Simulation summary

monoclinic Se4 Ta1 Te2 Zr2 in C2/m was studied in rVV10 (remark: doubtful), where its density of states within about 0.2 eV of the Fermi energy equals 0.441 states/eV per atom. tetragonal Ag3 Ba1 La2 in P4/mmm was studied in PET-OMat-S (machine-learned potential), where its c$_{44}$ equals 13.72 GPa, its Voigt-Reuss-Hill Poisson ratio ν$_{VRH}$ equals 0.317, its speed of sound (longitudinal, polycrystalline) equals 2.887 km/s, its transverse wave speed c$_T$ in a polycrystalline solid equals 1.495 km/s and its Θ$_D$ (elastic) equals 159.8 K. orthorhombic Cl4 S1 Se3 Y4 in Fmm2 (+1.5% shear, axes [100] and [001]) was studied in HSE06+D3(BJ), where its lowest zone-center optical phonon frequency (negative if imaginary) equals 59.87 cm⁻¹. Within Stillinger-Weber (force field), Cd3Hg2S4Te in Imm2 (-1.5% biaxial strain in the (100) plane) is found to have a cell volume per atom of 26.0 Å³/atom.